First-principles data

compound; system; theory; remark; result
F-43m BAs host with silicon incorporated at 1.56% of the arsenic lattice positions (5.7×10²⁰ cm⁻³); periodically repeated neutral dopants, lattice constants fixed at the undoped r2SCAN values, no SOC; HSE06 on r2SCAN geometries; not checked against measurements; "folding-corrected band slope dE/dk at the Fermi surface relative to the undoped band's 0.99; spectral weight retained by the unfolded band at E_F 96 %; Si contribution to the band at the Fermi level 1.9 %; Fermi-surface band character from the original atom on the dopant site, before substitution 0.9 %"
F-43m GaP with [Mg_Ga] = 1.5×10²¹ cm⁻³ (6.25% of Ga sites); periodically repeated neutral dopants, lattice constants fixed at the undoped r2SCAN values, no SOC; HSE06 on r2SCAN geometries; not checked against measurements; "folding-corrected band slope dE/dk at the Fermi surface relative to the undoped band's 0.93; spectral weight retained by the unfolded band at E_F 86 %; Mg contribution to the band at the Fermi level 1.2 %; Fermi-surface band character from the original atom on the dopant site, before substitution 1.8 %"
heavily I-doped In2O3 (Ia-3) with 1.04% substitution on the O sublattice (4.8×10²⁰ cm⁻³); periodically repeated neutral dopants, lattice constants fixed at the undoped r2SCAN values, no SOC; TASK on r2SCAN geometries; not checked against measurements; "folding-corrected band slope dE/dk at the Fermi surface relative to the undoped band's 1; spectral weight retained by the unfolded band at E_F 97 %; I contribution to the band at the Fermi level 0.8 %; Fermi-surface band character from the original atom on the dopant site, before substitution 0.4 %"
W_Zn-doped Zn2SnO4 (P4122) at 3.12% Zn-site occupancy, 7.7×10²⁰ cm⁻³; neutral dopant in a periodic supercell, site coordinated by 6 O, undoped r2SCAN lattice parameters, site symmetry 2, without SOC; TASK on r2SCAN geometries; not checked against measurements; "folding-corrected band slope dE/dk at the Fermi surface relative to the undoped band's 0.99; spectral weight retained by the unfolded band at E_F 99 %; W contribution to the band at the Fermi level 1.0 %; Fermi-surface band character from the original atom on the dopant site, before substitution 0.5 %"
F-43m phase of BAs with Zn-for-B substitution at 6.25% of the B positions (doping level 2.3×10²¹ cm⁻³); without spin-orbit coupling, periodic arrangement of neutral dopant atoms, undoped bulk r2SCAN cell dimensions; r2SCAN; "not checked against measurements; the mass is rough, as the band is strongly mixed"; folding-corrected band slope dE/dk at the Fermi surface relative to the undoped band's 0.96
HfS2 (P-3m1) with 11.1% of the Hf sites occupied by V (1.7×10²¹ cm⁻³); non-SOC calculation, bulk layered phase, ordered array of charge-neutral dopants, undoped lattice constants from r2SCAN+rVV10; HSE06 on r2SCAN+rVV10 geometries; not checked against measurements; "folding-corrected conduction band slope dE/dk relative to the undoped band's, at the energy one electron per dopant would fill up to 0.84; Bloch spectral weight of the unfolded CB where E_F would lie if each dopant donated one electron 63 %; V character of the CB (at E_F for 1 e⁻ per dopant) 33 %; host CB weight on the substitution site before doping (at E_F for one electron per dopant) 8.3 %"
yttrium-doped P6₃mc GaN with 1.39% substitution on the gallium sublattice (6.1×10²⁰ dopant atoms/cm³); periodically repeated neutral dopants, lattice constants fixed at the undoped r2SCAN values, no SOC; LAK on r2SCAN geometries; not checked against measurements; "folding-corrected conduction band slope dE/dk relative to the undoped band's, at the energy one electron per dopant would fill up to 1; Bloch spectral weight of the unfolded CB where E_F would lie if each dopant donated one electron 98 %; Y character of the CB (at E_F for 1 e⁻ per dopant) 0.5 %; host CB weight on the substitution site before doping (at E_F for one electron per dopant) 0.5 %"
substitutionally N-doped HfS2 (P-3m1, 2.08% of S sites, 6.2×10²⁰ cm⁻³); non-SOC calculation, bulk layered phase, ordered array of charge-neutral dopants, undoped lattice constants from r2SCAN+rVV10; TASK on r2SCAN+rVV10 geometries; not checked against measurements; "folding-corrected band slope dE/dk at the Fermi surface relative to the undoped band's 0.93; spectral weight retained by the unfolded band at E_F 93 %; N contribution to the band at the Fermi level 0.6 %; Fermi-surface band character from the original atom on the dopant site, before substitution 2.0 %"
In2O3 (Ia-3) with Ce on 3.12% of the In sites (9.5×10²⁰ cm⁻³); periodic array of neutral dopants, site beside 6 O, at the undoped r2SCAN lattice, site symmetry 2, no spin-orbit coupling; TASK on r2SCAN geometries; "not checked against measurements; another form is close in energy, and other methods may prefer it; dopant states pin the Fermi level, so the carrier count is an estimate"; "band velocity relative to the undoped band's (corrected for the array's band folding, conduction band, at the level that 0.5 electrons per dopant would reach) 0.96; spectral weight kept by the unfolded band (conduction band, at the level that 0.5 electrons per dopant would reach) 89 %; share of the band on Ce (conduction band, at the level that 0.5 electrons per dopant would reach) 4.4 %; share of the band on the replaced atom before doping (conduction band, at the level that 0.5 electrons per dopant would reach) 1.8 %"
P-4m2 phase of GaAlAs2 with silicon substituted for 6.25% of its aluminum atoms (6.8×10²⁰ dopants per cm³); ordered-alloy model without spin-orbit coupling, periodic arrangement of neutral dopant atoms, undoped bulk r2SCAN cell dimensions; r2SCAN; not checked against measurements; "folding-corrected band slope dE/dk at the Fermi surface relative to the undoped band's 0.97; spectral weight retained by the unfolded band at E_F 94 %; Si contribution to the band at the Fermi level 3.8 %; Fermi-surface band character from the original atom on the dopant site, before substitution 0.9 %"
AlN (P63mc) with Ge on 1.39% of the Al sites (6.7×10²⁰ cm⁻³); periodic array of neutral dopants, at the undoped r2SCAN lattice, no spin-orbit coupling; TASK on r2SCAN geometries; not checked against measurements; "folding-corrected conduction band slope dE/dk relative to the undoped band's, at the energy one electron per dopant would fill up to 0.89; Bloch spectral weight of the unfolded CB where E_F would lie if each dopant donated one electron 79 %; Ge character of the CB (at E_F for 1 e⁻ per dopant) 6.1 %; host CB weight on the substitution site before doping (at E_F for one electron per dopant) 0.6 %"
P63mc phase of AlN incorporating 1.3×10²¹ P atoms per cm³ in place of 2.78% of its N atoms; periodically repeated neutral dopants, lattice constants fixed at the undoped r2SCAN values, no SOC; r2SCAN; not checked against measurements; "folding-corrected conduction band slope dE/dk relative to the undoped band's, at the energy one electron per dopant would fill up to 0.97; Bloch spectral weight of the unfolded CB where E_F would lie if each dopant donated one electron 83 %; P character of the CB (at E_F for 1 e⁻ per dopant) 2.1 %; host CB weight on the substitution site before doping (at E_F for one electron per dopant) 1.0 %"
β-phase Ga2O3 (C2/m) at a doping level of 1.6×10²¹ cm⁻³ (As substituting for 4.17% of the Ga atoms); ordered neutral dopants, site CN = 6 (O neighbors), undoped-host lattice (r2SCAN), site sym. m, w/o SOC; r2SCAN; "not checked against measurements; another form is close in energy, and other methods may prefer it"; "folding-corrected conduction band slope dE/dk relative to the undoped band's, at the energy one electron per dopant would fill up to 0.95; Bloch spectral weight of the unfolded CB where E_F would lie if each dopant donated one electron 88 %; As character of the CB (at E_F for 1 e⁻ per dopant) 1.9 %; host CB weight on the substitution site before doping (at E_F for one electron per dopant) 2.0 %"
F-43m ZnSe host with chlorine incorporated at 1.56% of the selenium lattice positions (3.4×10²⁰ cm⁻³); periodically repeated neutral dopants, lattice constants fixed at the undoped r2SCAN values, no SOC; r2SCAN; not checked against measurements; "folding-corrected band slope dE/dk at the Fermi surface relative to the undoped band's 0.98; spectral weight retained by the unfolded band at E_F 94 %; Cl contribution to the band at the Fermi level 1.6 %; Fermi-surface band character from the original atom on the dopant site, before substitution 0.9 %"
hafnium-doped Ga2O3 in the α (R-3c) phase (Hf on 6.25% of Ga sites, 2.6×10²¹ Hf atoms per cm³); periodically repeated neutral dopants, lattice constants fixed at the undoped r2SCAN values, no SOC; HSE06 on r2SCAN geometries; not checked against measurements; "folding-corrected band slope dE/dk at the Fermi surface relative to the undoped band's 0.98; spectral weight retained by the unfolded band at E_F 91 %; Hf contribution to the band at the Fermi level 4.5 %; Fermi-surface band character from the original atom on the dopant site, before substitution 3.2 %"
F-43m GaSb host with boron incorporated at 3.12% of the gallium lattice positions (5.5×10²⁰ cm⁻³); without spin-orbit coupling, r2SCAN+rVV10 cell size and shape kept as before doping, periodically spaced neutral dopants; TASK on r2SCAN geometries; not checked against measurements; "folding-corrected conduction band slope dE/dk relative to the undoped band's, at the energy one electron per dopant would fill up to 0.99; Bloch spectral weight of the unfolded CB where E_F would lie if each dopant donated one electron 86 %; B character of the CB (at E_F for 1 e⁻ per dopant) 3.5 %; host CB weight on the substitution site before doping (at E_F for one electron per dopant) 1.5 %"